compound & space group & case & method & result \\
\hline
CaSnTe$_2$ & No. 166 & (10$\bar{1}$4) surface plane & r²SCAN+rVV10 & ionization energy 4.2 eV \\
Re$_7$MnB$_{16}$ & No. 187 & (10$\bar{1}$2) surface plane & r2SCAN meta-GGA & surface energy 3.6 J/m2 \\